Simulation summary

transition-state theory on rev-vdW-DF2//r2SCAN+rVV10 run on Si(001)-(2×1) with all other surface sites capped by H, reaction AsH3(g) → AsH2* + H* (dissociative adsorption) at the two atoms of one dimer (bare Ge and bare Ge), surface cell area 2.36 nm² (remark: r2SCAN+rVV10 missed its lab check on barriers) finished: log10(k/s⁻¹) from the adsorbed state at 800 °C = 9.6, log10(k/s⁻¹) from the adsorbed state at 1000 °C = 10.0
transition-state theory on ωB97M-V//r2SCAN+rVV10 with a CCSD(T) cluster correction run on OH-terminated α-cristobalite SiO2(101), 4.9 single SiOH/nm², reaction O-SiMe3* + NH3 → O-H* + SiMe3(NH2) (inhibitor's displacement; following O-H* + SiMe3(NMe2) → O-SiMe3* + HNMe2; the grafted Si is bonded to one O of the surface), surface cell area 1.63 nm² (remark: not checked against measurements; a higher saddle may lie on the way) finished: log10(k/s⁻¹) from the adsorbed state at 300 °C = -4.0, log10(k/s⁻¹) from the adsorbed state at 400 °C = -1.7
transition-state theory on r2SCAN+rVV10 run on Si(110), with one H on each top Si atom, etch step (*Si)(*SiH)2SiH + H2O(g) + H2O(g) → (*Si)(*SiH)2Si(OH) + H2(g) + H2O(g) (H2O replacing H, with a second H2O as the proton's relay), 1.25 nm² cell (remark: this method missed its lab check on barriers) finished: log10(k/s⁻¹) for barrier crossing from the adsorbed state at 25 °C = -10.8, log10(k/s⁻¹) for barrier crossing from the adsorbed state at 250 °C = -2.4, log10(k/s⁻¹) for barrier crossing from the adsorbed state at 600 °C = 1.9
transition-state theory on r2SCAN+rVV10 run on clean Cu(111), reaction MoCl5 → MoCl4* + Cl* (dissociative adsorption), surface cell area 0.88 nm² (remark: this method missed its lab check on barriers) finished: log10(k/s⁻¹) from the adsorbed state at 100 °C = 9.2, log10(k/s⁻¹) from the adsorbed state at 200 °C = 9.9, log10(k/s⁻¹) from the adsorbed state at 300 °C = 10.4, log10(k/s⁻¹) from the adsorbed state at 400 °C = 10.7
transition-state theory on RPBE//r2SCAN+rVV10 run on hydroxylated wurtzite ZnO(0001) surface with a bridging OH density of 5.6 nm⁻², reaction O-H* + O-ZnEt* → (O)2Zn* + C2H6 (later ligand exchange; following O-H* + ZnEt2 → O-ZnEt* + C2H6; the grafted Zn is bonded to one O and one OH of the surface), surface cell area 1.08 nm² (remark: r2SCAN+rVV10 missed its lab check on barriers; may be largely strain; the polar slab has an unscreened field) finished: decadic logarithm of the kinetic constant for passing over the barrier, k in s⁻¹, at 100 °C = -5.5, decadic logarithm of the kinetic constant for passing over the barrier, k in s⁻¹, at 200 °C = -1.8, decadic logarithm of the kinetic constant for passing over the barrier, k in s⁻¹, at 300 °C = 0.6, decadic logarithm of the kinetic constant for passing over the barrier, k in s⁻¹, at 400 °C = 2.3
transition-state theory on RPBE//r2SCAN+rVV10 run on hydrogen-covered (000-1) face of 4H-SiC with bilayer-high surface steps, reaction H* + H* → H2(g) (recombinative desorption) at an atom of a step's edge and a top atom bonded to it (Si-H and C-H), surface cell area 2.62 nm² (remark: r2SCAN+rVV10 missed its lab check on barriers) finished: decadic logarithm of the kinetic constant for passing over the barrier, k in s⁻¹, at 1100 °C = 1.9, decadic logarithm of the kinetic constant for passing over the barrier, k in s⁻¹, at 1350 °C = 3.8, decadic logarithm of the kinetic constant for passing over the barrier, k in s⁻¹, at 1600 °C = 5.1
transition-state theory on rev-vdW-DF2//r2SCAN+rVV10 run on bixbyite Y2O3(111) with a bridging hydroxyl coverage of 3.1 OH/nm², reaction OH* + aniline → NHPh* + H2O (surface group's replacement), surface cell area 1.94 nm² (remark: not checked against measurements; a higher saddle may lie on the way; the product isn't quite the equation's; the products lie above the transition state) finished: log10(k/s⁻¹) from the adsorbed state at 100 °C = 2.2, log10(k/s⁻¹) from the adsorbed state at 200 °C = 4.6, log10(k/s⁻¹) from the adsorbed state at 300 °C = 6.1, log10(k/s⁻¹) from the adsorbed state at 400 °C = 7.2
transition-state theory on rev-vdW-DF2//r2SCAN+rVV10 run on bare Ir(111), reaction TiCl3* → TiCl2* + Cl* (further dissociation; following TiCl4 → TiCl3* + Cl*; the grafted Ti is bonded to three Ir of the surface), 1.02 nm² cell (remark: not checked against measurements) finished: decadic logarithm of the kinetic constant for passing over the barrier, k in s⁻¹, at 100 °C = 6.9, decadic logarithm of the kinetic constant for passing over the barrier, k in s⁻¹, at 200 °C = 8.1, decadic logarithm of the kinetic constant for passing over the barrier, k in s⁻¹, at 300 °C = 8.9, decadic logarithm of the kinetic constant for passing over the barrier, k in s⁻¹, at 400 °C = 9.4